reaction Ru(CH3)Cp(CO)2* + O* → Ru(cyclo[CCHCHCHCH])(CH3)(CO)2* + OH* on Ru(0001) | rev-vdW-DF2 (remark: this method missed its lab check) | barrier height from the separately adsorbed reactants: 1.20 eV
surface reaction MoO<sub>2</sub>(CH<sub>3</sub>)Cl(ads) + H(ads) → MoO<sub>2</sub>Cl(ads) + CH<sub>4</sub>(ads) on Mo(110) | optB88-vdW//rev-vdW-DF2 (remark: the same calculation in rev-vdW-DF2 missed its lab check; the saddle is only one stage's, and another may be higher; DFT didn't follow the whole path) | barrier height from the separately adsorbed reactants: 0.92 eV
reaction of adsorbed cyclo[CH(O)CHCHCHCHCHCHCH] with adsorbed O to adsorbed cyclo[C(O)CHCHCHCHCHCHCH] and OH on Cu(111) | RPBE//rev-vdW-DF2 | barrier height from the separately adsorbed reactants: 0.54 eV
surface reaction IrCl<sub>2</sub>(ads) + H(ads) → IrCl(ads) + HCl(ads) on Ir(111) | RPBE//rev-vdW-DF2 (remark: a bond is so stretched that an adsorbate may be little more than its pieces; the top lies below the separated reactants or products) | barrier height from the separately adsorbed reactants: 0.78 eV
reaction Rh(EtCp)(chd)* + O* → Rh(cyclo[CH2CHCHCHCHCH])(EtCp)* + OH* on Rh(211), chd: 1,3-cyclohexadiene | optB88-vdW//rev-vdW-DF2 (remark: the same calculation in rev-vdW-DF2 missed its lab check; the barrier may be too low, as DFT didn't follow the whole path; a much lower path may exist) | barrier height from the separately adsorbed reactants: 1.64 eV
the reaction RhCl(CO)2* + AlI2* → Rh(CO)2* + AlClI2* on Al/Rh-terminated RhAl(110) | RPBE//rev-vdW-DF2 (remark: a pose with a barely broken bond is lower; close to its periodic image, so may depend on the cell's size) | barrier height from the separately adsorbed reactants: 0.42 eV
Mo(OH)* + H* → Mo* + H<sub>2</sub>O* step on the Si-terminated (110) facet of Mo<sub>5</sub>Si<sub>3</sub> | r2SCAN+rVV10//rev-vdW-DF2 (remark: the same calculation in rev-vdW-DF2 missed its lab check; probably too high; only an estimate, as no saddle converged) | barrier height from the separately adsorbed reactants: 2.02 eV
reaction Co(acac)3* + H* → Co(acac)2* + Hacac* on Si-terminated CoSi2(111), Hacac: acetylacetone (enol), acac: acetylacetonate | rev-vdW-DF2 (remark: this method missed its lab check; the path may rise further; only an estimate, as no saddle converged) | barrier height from the separately adsorbed reactants: 0.89 eV
reaction Ni(Cp)* + H* → Ni* + CpH* on Ni(111) | RPBE//rev-vdW-DF2 (remark: a lower path, on which other bonds change too, may exist; only an estimate, as no saddle converged) | barrier height from the separately adsorbed reactants: 2.03 eV
reaction TiHCpCl2* + H* → TiCpCl2* + H2* on Al-terminated γ-TiAl(110) | rev-vdW-DF2 (remark: this method missed its lab check; only an estimate, as no saddle converged) | barrier height from the separately adsorbed reactants: 1.03 eV
Ru(C2H5)F4* + H* → RuF4* + C2H6* on Al-terminated RuAl(100) | optB88-vdW//rev-vdW-DF2 (remark: the same calculation in rev-vdW-DF2 missed its lab check; the saddle is only one stage's, and another may be higher; a much lower path may exist; DFT didn't follow the whole path) | barrier height from the separately adsorbed reactants: 1.42 eV
the reaction Mo(N(CH3)2)2* + H* → Mo(N(CH3)2)* + HN(CH3)2* on Mo/N-terminated β-Mo2N(001) | rev-vdW-DF2 (remark: this method missed its lab check; the saddle is only one stage's, and another may be higher; DFT didn't follow the whole path) | barrier height from the separately adsorbed reactants: 1.58 eV
the reaction MoO2Br2* + SiCl3* → MoO2Br* + SiBrCl3* on Si-terminated hexagonal MoSi2(10-11) | r2SCAN+rVV10//rev-vdW-DF2 (remark: the same calculation in rev-vdW-DF2 missed its lab check; the surface itself rearranges; a lower path, on which other bonds change too, may exist; further bonds break past the saddle) | barrier height from the separately adsorbed reactants: 1.06 eV